Relaxed structures from a DFT study of the reaction O-Ta(NMe2)4* + H2O + H2O → O-Ta(NMe2)3(OH)* + HNMe2 + H2O (co-reactant's ligand exchange; following O-H* + Ta(NMe2)5 → O-Ta(NMe2)4* + HNMe2; the grafted Ta is bonded to one O of the surface) on α-cristobalite SiO2(101) with 4.9 single silanols per nm²

They can include metastable forms, forms that only their symmetry keeps from distorting, and reference structures, such as a clean host or a free molecule. Many lattices were held, and may come from another functional. Learned potentials proposed many of the starting structures, and made any amorphous part.

A slab (8 C, 39 H, 4 N, 64 O, 32 Si and 1 Ta atoms), relaxed in r2SCAN+rVV10 with the first 40 atoms held:
148
Lattice="12.8567 0 0 -2.0524 12.6918 0 0 0 27.5" pbc="T T F"
H 7.08 2.814 6
H 3.353 5.987 6
H -0.375 9.16 6
H 8.755 12.333 6
H 1.73 0.184 6.474
H 10.859 3.357 6.474
H 7.132 6.53 6.474
H 3.405 9.703 6.474
O 5.86 1.102 7.332
O 2.133 4.275 7.332
O 11.262 7.448 7.332
O 7.535 10.621 7.332
Si 6.589 2.542 7.355
Si 2.862 5.715 7.355
Si -0.866 8.888 7.355
Si 8.264 12.061 7.355
Si 2.254 0.294 7.843
O 9.266 0.518 7.774
Si 11.383 3.467 7.843
O 5.539 3.691 7.774
Si 7.656 6.64 7.843
O 1.812 6.864 7.774
Si 3.929 9.813 7.843
O 10.942 10.037 7.774
O 0 2.816 7.898
O 9.129 5.989 7.898
O 5.402 9.162 7.898
O 1.675 12.335 7.898
Si 5.232 0.017 8.345
O 2.383 1.84 8.29
Si 1.505 3.19 8.345
O 11.512 5.013 8.29
Si 10.634 6.363 8.345
O 7.785 8.186 8.29
Si 6.907 9.536 8.345
O 4.058 11.358 8.29
O 7.806 2.577 8.414
O 4.078 5.75 8.414
O 0.351 8.923 8.414
O 9.48 12.096 8.414
Si 9.107 1.721 8.848
O 10.408 2.679 8.865
Si 5.377 4.888 8.854
O 6.679 5.846 8.868
Si 1.652 8.068 8.861
O 2.957 9.019 8.866
Si 10.778 11.239 8.852
O -0.774 12.192 8.868
O 5.28 0.66 9.817
O 1.529 3.831 9.824
O 10.672 7.001 9.824
O 6.879 10.168 9.835
O 8.929 1.147 10.344
O 5.18 4.281 10.341
O 10.556 10.673 10.35
O 1.464 7.536 10.379
Si 4.594 0.391 11.246
O 0.063 2.164 11.234
O 9.165 5.352 11.212
Si 9.974 6.757 11.25
O 1.765 11.659 11.191
Si 0.857 3.577 11.262
O 5.467 8.515 11.309
Si 6.235 9.945 11.302
O 3.543 1.59 11.532
O -0.154 4.792 11.596
O 8.968 7.977 11.563
O 5.224 11.141 11.684
Si 9.385 1.373 11.879
Si 5.636 4.488 11.882
Si 1.913 7.732 11.928
Si 11.052 10.871 11.879
O 7.12 3.905 12.147
O -0.327 10.263 12.071
O 10.853 0.761 12.158
O 9.516 2.945 12.247
O 5.73 6.054 12.237
O 3.376 7.109 12.19
O -1.689 12.434 12.276
O 5.726 0.439 12.392
Si 12.402 1.129 12.38
O 2.016 3.578 12.393
Si 8.664 4.311 12.355
O 11.116 6.752 12.397
Si 4.937 7.45 12.417
O 2.019 9.287 12.366
O 7.436 9.962 12.39
Si 1.205 10.685 12.368
Si 3.325 2.676 12.712
Si -0.405 5.906 12.746
Si 8.744 9.081 12.73
O 8.321 0.617 12.815
O 4.601 3.672 12.832
O 0.846 6.926 12.849
O 10.02 10.072 12.842
Si 4.999 12.288 12.823
O -0.211 1.826 13.839
O 8.895 5.011 13.817
O 1.339 11.514 13.758
O 5.18 8.026 13.913
H 3.203 0.928 14.084
O 2.985 1.876 14.094
H 9.811 4.991 14.134
O 8.418 8.311 14.132
H 0.706 1.788 14.153
O -0.749 5.159 14.156
H 8.681 7.383 14.192
H 6.094 8.216 14.165
H -0.416 4.259 14.265
O 4.802 11.689 14.283
H 2.016 11.322 14.462
H 7.346 2.652 14.663
H 7.103 11.799 14.673
H 2.016 9.173 15.175
H 3.776 9.343 15.172
H 8.449 1.434 15.329
H 5.021 2.772 15.55
H 7.738 10.341 15.455
C 7.607 2.087 15.568
C 7.391 11.368 15.627
C 2.877 9.523 15.764
N 6.466 1.319 16.036
H 8.245 11.94 16.021
N 2.739 10.943 16.096
H 0.632 11.036 16.133
Ta 4.448 12.061 16.229
H 7.93 2.807 16.334
C 5.351 2.17 16.404
N 6.295 11.388 16.593
H 4.5 1.576 16.745
H 2.92 8.902 16.672
C 1.488 11.197 16.802
H 5.637 2.856 17.216
H 1.451 12.227 17.164
H 7.134 9.786 17.677
H 1.361 10.528 17.662
C 6.778 10.814 17.839
H 7.631 11.391 18.228
N 4.081 12.214 18.227
H 7.067 1.401 18.435
H 3.3 10.279 18.54
H 6.001 10.793 18.598
C 6.648 0.605 19.05
C 3.548 11.183 19.098
H 2.647 11.526 19.629
H 7.441 0.245 19.725
H 5.856 1.028 19.687
H 4.28 10.904 19.872

A slab (8 C, 39 H, 4 N, 64 O, 32 Si and 1 Ta atoms), relaxed in r2SCAN+rVV10 with the first 40 atoms held:
148
Lattice="12.8567 0 0 -2.0524 12.6918 0 0 0 27.5" pbc="T T F"
H 7.08 2.814 6
H 3.353 5.987 6
H -0.375 9.16 6
H 8.755 12.333 6
H 1.73 0.184 6.474
H 10.859 3.357 6.474
H 7.132 6.53 6.474
H 3.405 9.703 6.474
O 5.86 1.102 7.332
O 2.133 4.275 7.332
O 11.262 7.448 7.332
O 7.535 10.621 7.332
Si 6.589 2.542 7.355
Si 2.862 5.715 7.355
Si -0.866 8.888 7.355
Si 8.264 12.061 7.355
Si 2.254 0.294 7.843
O 9.266 0.518 7.774
Si 11.383 3.467 7.843
O 5.539 3.691 7.774
Si 7.656 6.64 7.843
O 1.812 6.864 7.774
Si 3.929 9.813 7.843
O 10.942 10.037 7.774
O 0 2.816 7.898
O 9.129 5.989 7.898
O 5.402 9.162 7.898
O 1.675 12.335 7.898
Si 5.232 0.017 8.345
O 2.383 1.84 8.29
Si 1.505 3.19 8.345
O 11.512 5.013 8.29
Si 10.634 6.363 8.345
O 7.785 8.186 8.29
Si 6.907 9.536 8.345
O 4.058 11.358 8.29
O 7.806 2.577 8.414
O 4.078 5.75 8.414
O 0.351 8.923 8.414
O 9.48 12.096 8.414
Si 5.374 4.889 8.85
Si 10.779 11.239 8.848
Si 9.105 1.721 8.851
O 10.408 2.676 8.866
O 6.68 5.843 8.869
Si 1.654 8.068 8.855
O 2.957 9.021 8.866
O -0.774 12.192 8.868
O 5.299 0.678 9.807
O 1.516 3.823 9.832
O 10.678 6.976 9.835
O 6.897 10.164 9.841
O 8.917 1.147 10.347
O 5.138 4.291 10.332
O 10.566 10.655 10.34
O 1.48 7.522 10.368
Si 4.637 0.377 11.239
O 1.82 11.641 11.151
O 0.102 2.161 11.287
Si 0.893 3.575 11.299
O 9.229 5.304 11.275
Si 10.035 6.709 11.285
O 5.563 8.437 11.292
Si 6.288 9.888 11.312
O 3.576 1.553 11.562
O 9.007 7.916 11.608
O -0.104 4.788 11.674
O 5.249 11.042 11.745
Si -1.737 10.856 11.847
Si 9.414 1.316 11.878
Si 5.673 4.435 11.851
Si 1.984 7.72 11.897
O 7.152 3.804 11.984
O -0.262 10.229 12.003
O 10.888 0.69 12.081
O 3.443 7.067 12.118
O -1.625 12.414 12.245
O 9.531 2.872 12.315
O 5.808 5.99 12.267
O 2.114 9.279 12.317
Si 1.267 10.656 12.317
O 5.787 0.405 12.364
Si 12.422 1.086 12.381
O 2.083 3.562 12.395
Si 8.665 4.231 12.358
O 11.187 6.73 12.415
Si 4.998 7.385 12.391
O 7.497 9.892 12.397
Si 3.376 2.653 12.733
Si 8.838 9.061 12.731
O 8.382 0.517 12.82
O 4.667 3.63 12.835
Si -0.311 5.931 12.81
O 10.107 10.055 12.836
Si 5.028 12.232 12.839
O 0.93 6.962 12.856
O 1.381 11.474 13.715
O 12.552 1.698 13.88
O 8.82 4.835 13.862
O 5.19 7.983 13.891
H 8.62 5.768 14.004
H 3.243 0.922 14.113
O 3.066 1.876 14.132
H 0.59 1.884 14.194
H 6.088 8.198 14.168
O 8.613 8.276 14.156
O -0.434 5.308 14.298
O 4.772 11.691 14.314
H 11.724 4.661 14.441
H 2.023 11.234 14.431
H 6.755 2.511 14.635
H 9.108 8.595 14.915
H 7.11 12.14 14.913
H 8.046 1.404 15.134
H 1.989 9.01 15.09
H 3.744 9.171 15.198
H 7.523 10.443 15.15
C 7.203 1.994 15.496
C 2.812 9.346 15.739
C 7.308 11.387 15.673
H 4.626 2.529 16.017
H 0.557 10.866 16.005
N 2.661 10.76 16.083
N 6.217 1.158 16.166
H 7.592 2.758 16.184
H 8.216 11.686 16.217
Ta 4.333 11.895 16.264
H 2.795 8.709 16.636
N 6.199 11.236 16.603
C 1.375 11.021 16.719
C 5.168 1.955 16.777
H 1.324 12.052 17.077
H 4.454 1.319 17.303
H 6.931 9.397 17.34
H 5.595 2.661 17.504
H 1.201 10.353 17.572
C 6.607 10.385 17.706
H 7.458 10.821 18.25
N 3.999 11.919 18.273
H 5.791 10.227 18.41
H 7.152 1.008 18.526
H 3.051 10.053 18.526
C 6.717 0.205 19.121
C 3.396 10.904 19.113
H 2.544 11.303 19.686
H 5.474 12.429 19.703
H 6.012 0.644 19.844
H 4.119 10.525 19.853

A slab (6 C, 34 H, 3 N, 65 O, 32 Si and 1 Ta atoms), relaxed in r2SCAN+rVV10 with the first 40 atoms held:
141
Lattice="12.8567 0 0 -2.0524 12.6918 0 0 0 27.5" pbc="T T F"
H 7.08 2.814 6
H 3.353 5.987 6
H -0.375 9.16 6
H 8.755 12.333 6
H 1.73 0.184 6.474
H 10.859 3.357 6.474
H 7.132 6.53 6.474
H 3.405 9.703 6.474
O 5.86 1.102 7.332
O 2.133 4.275 7.332
O 11.262 7.448 7.332
O 7.535 10.621 7.332
Si 6.589 2.542 7.355
Si 2.862 5.715 7.355
Si -0.866 8.888 7.355
Si 8.264 12.061 7.355
Si 2.254 0.294 7.843
O 9.266 0.518 7.774
Si 11.383 3.467 7.843
O 5.539 3.691 7.774
Si 7.656 6.64 7.843
O 1.812 6.864 7.774
Si 3.929 9.813 7.843
O 10.942 10.037 7.774
O 0 2.816 7.898
O 9.129 5.989 7.898
O 5.402 9.162 7.898
O 1.675 12.335 7.898
Si 5.232 0.017 8.345
O 2.383 1.84 8.29
Si 1.505 3.19 8.345
O 11.512 5.013 8.29
Si 10.634 6.363 8.345
O 7.785 8.186 8.29
Si 6.907 9.536 8.345
O 4.058 11.358 8.29
O 7.806 2.577 8.414
O 4.078 5.75 8.414
O 0.351 8.923 8.414
O 9.48 12.096 8.414
Si 9.108 1.722 8.849
O 10.41 2.677 8.865
Si 5.377 4.892 8.86
O 6.681 5.847 8.865
Si 1.644 8.063 8.85
O 2.954 9.012 8.869
Si 10.782 11.239 8.851
O -0.773 12.195 8.867
O 5.272 0.659 9.823
O 1.55 3.84 9.819
O 10.668 7.012 9.82
O 6.899 10.126 9.851
O 1.364 7.487 10.33
O 8.936 1.153 10.351
O 5.195 4.323 10.364
O 10.598 10.673 10.355
O 0.119 2.142 11.205
O 9.204 5.353 11.226
O 1.836 11.622 11.227
Si 4.626 0.373 11.267
Si 0.89 3.567 11.257
Si 10.012 6.757 11.264
Si 6.297 9.917 11.337
O 5.528 8.504 11.436
O 3.567 1.545 11.61
O -0.15 4.749 11.607
O 9.007 7.969 11.62
O 5.297 11.145 11.666
Si 1.936 7.628 11.838
Si 9.432 1.383 11.874
Si 5.665 4.514 11.907
O 3.397 6.963 11.886
Si -1.732 10.877 11.873
O 10.902 0.764 12.128
O 7.151 3.914 12.132
O -0.262 10.256 12.081
O 9.551 2.95 12.254
O 5.754 6.06 12.344
O 2.09 9.184 12.257
Si 1.292 10.58 12.35
O -1.623 12.439 12.272
O 5.783 0.42 12.394
Si 12.454 1.126 12.359
O 2.049 3.569 12.387
Si 8.691 4.314 12.366
O 11.176 6.754 12.386
Si 4.854 7.412 12.445
O 7.521 9.989 12.403
Si 3.358 2.686 12.744
Si -0.371 5.877 12.749
O 8.389 0.616 12.837
O 4.641 3.661 12.836
O 0.914 6.853 12.834
Si 8.826 9.106 12.756
Si 5.072 12.291 12.79
O 10.099 10.097 12.851
O -0.174 1.83 13.817
O 8.911 5.009 13.829
O 1.502 11.266 13.82
O 4.676 7.94 13.937
H 0.743 1.811 14.135
H 9.827 5.009 14.147
O 2.995 1.962 14.164
O -0.739 5.152 14.164
H 8.61 7.435 14.235
O 8.611 8.402 14.215
H 2.368 11.112 14.222
O 4.856 11.649 14.248
H 3.322 1.061 14.28
H -0.403 4.256 14.29
H 5.284 8.556 14.439
H 10.249 0.431 14.907
H 7.242 2.349 14.944
H 9.428 11.845 14.852
H 6.042 1.04 14.976
H 7.11 9.147 15.074
O 6.232 9.503 15.29
C 8.762 12.414 15.516
C 6.764 1.588 15.58
Ta 5.93 11.395 15.87
H 11.446 0.296 16.209
N 7.751 0.698 16.176
N 7.863 11.533 16.239
H 6.209 2.129 16.361
H 9.073 2.309 16.542
H 9.225 9.936 16.486
C 8.584 1.48 17.078
C 8.569 10.586 17.083
H 5.425 8.758 17.309
N 4.897 10.797 17.446
H 9.349 0.858 17.542
H 7.865 9.95 17.626
H 9.191 11.113 17.82
H 7.974 1.931 17.874
H 3.785 9.063 17.913
C 4.824 9.42 17.929
H 4.11 12.688 17.943
H 2.985 11.328 18.169
C 4.033 11.648 18.255
H 5.177 9.364 18.968
H 4.31 11.575 19.317

A slab (6 C, 34 H, 3 N, 65 O, 32 Si and 1 Ta atoms), relaxed in r2SCAN+rVV10 with the first 40 atoms held:
141
Lattice="12.8567 0 0 -2.0524 12.6918 0 0 0 27.5" pbc="T T F"
H 7.08 2.814 6
H 3.353 5.987 6
H -0.375 9.16 6
H 8.755 12.333 6
H 1.73 0.184 6.474
H 10.859 3.357 6.474
H 7.132 6.53 6.474
H 3.405 9.703 6.474
O 5.86 1.102 7.332
O 2.133 4.275 7.332
O 11.262 7.448 7.332
O 7.535 10.621 7.332
Si 6.589 2.542 7.355
Si 2.862 5.715 7.355
Si -0.866 8.888 7.355
Si 8.264 12.061 7.355
Si 2.254 0.294 7.843
O 9.266 0.518 7.774
Si 11.383 3.467 7.843
O 5.539 3.691 7.774
Si 7.656 6.64 7.843
O 1.812 6.864 7.774
Si 3.929 9.813 7.843
O 10.942 10.037 7.774
O 0 2.816 7.898
O 9.129 5.989 7.898
O 5.402 9.162 7.898
O 1.675 12.335 7.898
Si 5.232 0.017 8.345
O 2.383 1.84 8.29
Si 1.505 3.19 8.345
O 11.512 5.013 8.29
Si 10.634 6.363 8.345
O 7.785 8.186 8.29
Si 6.907 9.536 8.345
O 4.058 11.358 8.29
O 7.806 2.577 8.414
O 4.078 5.75 8.414
O 0.351 8.923 8.414
O 9.48 12.096 8.414
Si 9.106 1.72 8.854
O 10.409 2.675 8.865
Si 5.377 4.892 8.859
O 6.682 5.846 8.865
Si 1.645 8.064 8.851
O 2.954 9.014 8.868
Si 10.784 11.24 8.851
O -0.774 12.197 8.866
O 5.263 0.677 9.812
O 1.541 3.832 9.823
O 10.662 7.01 9.822
O 6.899 10.14 9.843
O 1.383 7.487 10.334
O 8.931 1.156 10.361
O 5.19 4.327 10.363
O 10.614 10.67 10.356
O 0.083 2.158 11.222
O 9.205 5.341 11.226
O 1.821 11.643 11.214
Si 4.606 0.396 11.25
Si 0.871 3.575 11.26
Si 9.999 6.754 11.263
Si 6.289 9.928 11.325
O 5.517 8.513 11.403
O 3.545 1.568 11.589
O -0.154 4.772 11.6
O 8.985 7.959 11.617
O 5.283 11.152 11.651
Si 1.934 7.649 11.848
Si 9.406 1.375 11.895
Si 5.652 4.525 11.907
O 3.394 6.987 11.944
Si -1.739 10.882 11.881
O 7.135 3.92 12.14
O -0.264 10.284 12.124
O 10.878 0.762 12.159
O 2.086 9.209 12.249
O 9.522 2.941 12.278
O 5.748 6.072 12.34
O -1.646 12.447 12.272
O 5.769 0.453 12.367
Si 12.429 1.133 12.373
O 2.025 3.574 12.396
Si 8.677 4.316 12.371
O 11.162 6.764 12.387
Si 4.871 7.438 12.447
O 7.514 9.988 12.388
Si 1.296 10.609 12.355
Si 3.342 2.696 12.736
Si -0.379 5.896 12.747
O 4.621 3.678 12.832
O 0.899 6.881 12.836
Si 8.812 9.098 12.754
O 10.087 10.089 12.84
Si 5.029 12.287 12.782
O 8.364 0.595 12.855
O -0.185 1.827 13.835
O 8.892 5.025 13.829
O 1.553 11.302 13.816
O 4.781 7.996 13.939
H 0.737 1.816 14.137
H 9.809 5.038 14.146
H 2.469 11.244 14.131
H 3.322 1.05 14.249
O 2.996 1.955 14.152
O -0.739 5.166 14.162
H 8.558 7.434 14.227
O 8.616 8.399 14.217
O 4.735 11.633 14.217
H -0.402 4.27 14.286
H 5.367 8.694 14.352
H 8.257 11.656 14.392
H 6.22 1.916 14.838
H 8.553 2.524 15.124
H 7.112 9.305 15.238
O 6.245 9.731 15.195
C 8.707 11.744 15.388
H 9.313 12.661 15.388
H 9.38 10.885 15.529
C 6.292 1.425 15.821
H 5.527 0.644 15.868
Ta 5.802 11.565 15.89
N 7.622 0.871 16.048
C 8.6 1.941 16.056
H 9.608 1.54 16.16
N 7.682 11.785 16.414
H 4.209 9.196 16.546
H 6.05 2.179 16.583
H 8.411 2.645 16.881
C 3.943 9.803 17.412
H 2.856 9.959 17.412
N 4.642 11.087 17.391
C 8.197 12.02 17.744
H 10.802 0.278 17.797
H 8.885 11.217 18.045
H 4.204 9.24 18.318
H 6.832 0.19 18.47
C 4.281 11.915 18.529
H 7.381 12.059 18.47
H 3.195 12.08 18.563
H 4.569 11.422 19.468

A slab (6 C, 34 H, 3 N, 65 O, 32 Si and 1 Ta atoms), relaxed in r2SCAN+rVV10 with the first 40 atoms held:
141
Lattice="12.8567 0 0 -2.0524 12.6918 0 0 0 27.5" pbc="T T F"
H 7.08 2.814 6
H 3.353 5.987 6
H -0.375 9.16 6
H 8.755 12.333 6
H 1.73 0.184 6.474
H 10.859 3.357 6.474
H 7.132 6.53 6.474
H 3.405 9.703 6.474
O 5.86 1.102 7.332
O 2.133 4.275 7.332
O 11.262 7.448 7.332
O 7.535 10.621 7.332
Si 6.589 2.542 7.355
Si 2.862 5.715 7.355
Si -0.866 8.888 7.355
Si 8.264 12.061 7.355
Si 2.254 0.294 7.843
O 9.266 0.518 7.774
Si 11.383 3.467 7.843
O 5.539 3.691 7.774
Si 7.656 6.64 7.843
O 1.812 6.864 7.774
Si 3.929 9.813 7.843
O 10.942 10.037 7.774
O 0 2.816 7.898
O 9.129 5.989 7.898
O 5.402 9.162 7.898
O 1.675 12.335 7.898
Si 5.232 0.017 8.345
O 2.383 1.84 8.29
Si 1.505 3.19 8.345
O 11.512 5.013 8.29
Si 10.634 6.363 8.345
O 7.785 8.186 8.29
Si 6.907 9.536 8.345
O 4.058 11.358 8.29
O 7.806 2.577 8.414
O 4.078 5.75 8.414
O 0.351 8.923 8.414
O 9.48 12.096 8.414
Si 1.649 8.062 8.85
Si 10.775 11.238 8.847
Si 9.111 1.721 8.852
O 10.41 2.68 8.864
Si 5.379 4.891 8.855
O 6.68 5.85 8.864
O 2.95 9.022 8.869
O -0.771 12.186 8.87
O 5.201 0.626 9.835
O 1.557 3.847 9.815
O 10.69 7.028 9.811
O 6.899 10.172 9.835
O 1.446 7.455 10.334
O 10.523 10.664 10.335
O 8.97 1.153 10.357
O 5.212 4.306 10.354
O 0.231 2.113 11.244
O 9.239 5.344 11.18
Si 10.026 6.757 11.248
Si 4.649 0.461 11.341
Si 0.936 3.571 11.272
O 5.491 8.553 11.334
Si 6.295 9.957 11.318
O 1.83 11.731 11.498
O -0.146 4.727 11.607
O 9.005 7.951 11.603
O 3.631 1.662 11.686
O 5.315 11.173 11.72
Si 11.096 10.821 11.837
Si 9.506 1.389 11.87
Si 5.723 4.537 11.876
Si 1.963 7.627 11.857
O -0.29 10.154 11.903
O 3.437 7.008 12.048
O 10.979 0.776 12.109
O 7.199 3.918 12.109
O 9.615 2.961 12.234
O 5.857 6.109 12.218
O 2.079 9.191 12.249
O 5.908 0.565 12.336
Si 8.743 4.314 12.333
O -1.587 12.369 12.261
Si 12.537 1.086 12.376
O 2.094 3.664 12.392
O 11.188 6.749 12.376
Si 4.956 7.441 12.39
O 7.505 9.958 12.395
Si 1.206 10.538 12.375
Si -0.362 5.867 12.737
Si 3.402 2.804 12.825
O 0.923 6.848 12.828
Si 8.803 9.067 12.76
O 10.096 10.041 12.845
Si 5.123 12.363 12.806
O 8.48 0.635 12.854
O 4.694 3.787 12.871
O -0.08 1.752 13.846
O 8.972 5.028 13.788
O 5.021 8.004 13.908
O 1.207 11.023 13.941
H 9.887 5.003 14.11
H 0.84 1.757 14.158
O -0.732 5.167 14.165
H 8.698 7.4 14.24
H 5.881 8.272 14.25
O 8.496 8.343 14.184
O 3.038 2.174 14.262
H -0.338 4.304 14.341
O 4.845 11.822 14.29
H 1.042 10.33 14.587
H 3.68 1.524 14.685
H 7.011 11.216 14.829
H 2.143 12.29 14.776
H 6.797 3.571 14.951
H 8.152 2.435 15.119
O 4.632 0.341 15.232
H 8.233 12.437 15.247
C 7.439 11.789 15.649
C 7.364 2.961 15.667
Ta 6.492 0.09 15.95
N 6.418 12.574 16.321
N 6.501 2.016 16.352
H 4.776 3.235 16.407
H 7.843 3.647 16.382
H 7.918 11.089 16.35
H 9.873 1.264 17.097
C 5.428 2.663 17.083
H 1.783 12.304 17.343
C 9.073 0.593 17.443
N 3.803 11.712 17.493
H 4.81 1.925 17.6
H 5.835 3.355 17.835
H 2.03 10.617 17.851
C 2.415 11.644 17.936
H 8.33 1.185 17.98
H 5.665 10.857 17.978
H 4.273 9.777 18.195
H 7.477 12.577 18.152
C 4.624 10.813 18.294
H 2.336 11.934 18.993
H 4.564 11.081 19.359

A slab (6 C, 34 H, 3 N, 65 O, 32 Si and 1 Ta atoms), relaxed in r2SCAN+rVV10 with the first 40 atoms held:
141
Lattice="12.8567 0 0 -2.0524 12.6918 0 0 0 27.5" pbc="T T F"
H 7.08 2.814 6
H 3.353 5.987 6
H -0.375 9.16 6
H 8.755 12.333 6
H 1.73 0.184 6.474
H 10.859 3.357 6.474
H 7.132 6.53 6.474
H 3.405 9.703 6.474
O 5.86 1.102 7.332
O 2.133 4.275 7.332
O 11.262 7.448 7.332
O 7.535 10.621 7.332
Si 6.589 2.542 7.355
Si 2.862 5.715 7.355
Si -0.866 8.888 7.355
Si 8.264 12.061 7.355
Si 2.254 0.294 7.843
O 9.266 0.518 7.774
Si 11.383 3.467 7.843
O 5.539 3.691 7.774
Si 7.656 6.64 7.843
O 1.812 6.864 7.774
Si 3.929 9.813 7.843
O 10.942 10.037 7.774
O 0 2.816 7.898
O 9.129 5.989 7.898
O 5.402 9.162 7.898
O 1.675 12.335 7.898
Si 5.232 0.017 8.345
O 2.383 1.84 8.29
Si 1.505 3.19 8.345
O 11.512 5.013 8.29
Si 10.634 6.363 8.345
O 7.785 8.186 8.29
Si 6.907 9.536 8.345
O 4.058 11.358 8.29
O 7.806 2.577 8.414
O 4.078 5.75 8.414
O 0.351 8.923 8.414
O 9.48 12.096 8.414
Si 1.646 8.064 8.85
Si 9.107 1.72 8.854
O 10.41 2.675 8.866
Si 5.378 4.893 8.859
O 6.682 5.847 8.866
O 2.954 9.014 8.869
Si 10.783 11.239 8.851
O -0.773 12.197 8.867
O 5.264 0.673 9.814
O 1.538 3.832 9.825
O 10.664 7.011 9.821
O 6.901 10.14 9.843
O 1.381 7.486 10.332
O 8.934 1.156 10.361
O 5.191 4.326 10.362
O 10.612 10.665 10.353
O 0.082 2.163 11.233
O 9.205 5.345 11.228
O 1.813 11.649 11.221
Si 4.608 0.397 11.254
Si 0.871 3.579 11.264
Si 9.999 6.758 11.262
Si 6.29 9.931 11.326
O 5.516 8.518 11.406
O 3.552 1.575 11.592
O -0.151 4.779 11.607
O 8.985 7.963 11.612
O 5.287 11.157 11.65
Si 1.937 7.652 11.844
Si 9.41 1.378 11.894
Si 5.656 4.528 11.905
O 3.395 6.986 11.937
Si -1.739 10.879 11.877
O 7.138 3.922 12.14
O -0.265 10.275 12.12
O 10.88 0.761 12.163
O 2.092 9.213 12.241
O 9.527 2.944 12.275
O 5.753 6.075 12.334
O -1.642 12.445 12.261
O 5.768 0.448 12.375
Si 12.433 1.128 12.377
O 2.028 3.58 12.397
Si 8.679 4.317 12.371
O 11.161 6.771 12.386
Si 4.871 7.438 12.444
O 7.513 9.989 12.39
Si 1.293 10.607 12.356
Si 3.345 2.703 12.738
Si -0.378 5.908 12.749
O 4.624 3.685 12.834
O 0.901 6.891 12.836
Si 8.812 9.099 12.753
O 10.086 10.092 12.84
Si 5.035 12.289 12.785
O 8.365 0.604 12.854
O -0.178 1.804 13.846
O 8.895 5.022 13.831
O 1.544 11.288 13.822
O 4.772 7.989 13.937
H 0.747 1.798 14.14
H 9.811 5.034 14.147
H 2.455 11.215 14.145
O 2.998 1.967 14.156
O -0.742 5.19 14.168
H 8.566 7.429 14.219
O 8.619 8.394 14.213
O 4.758 11.632 14.221
H 3.345 1.072 14.266
H -0.363 4.318 14.328
H 5.364 8.682 14.354
H 8.253 11.69 14.423
H 6.313 1.946 14.825
H 8.649 2.504 15.232
H 7.115 9.279 15.235
O 6.248 9.706 15.196
C 8.708 11.745 15.42
H 9.307 12.667 15.449
H 9.388 10.887 15.524
H 5.556 0.654 15.783
C 6.332 1.425 15.795
Ta 5.815 11.54 15.897
N 7.643 0.847 16.068
C 8.63 1.904 16.155
H 9.625 1.49 16.316
N 7.688 11.741 16.452
H 6.065 2.161 16.567
H 4.289 9.119 16.582
H 8.397 2.597 16.978
C 3.979 9.742 17.421
H 2.889 9.864 17.387
N 4.641 11.046 17.383
C 8.206 11.91 17.792
H 10.802 0.17 17.893
H 8.905 11.1 18.047
H 6.74 0.177 18.423
H 4.23 9.216 18.352
C 4.208 11.893 18.483
H 7.393 11.902 18.521
H 3.118 12.03 18.464
H 4.465 11.429 19.445
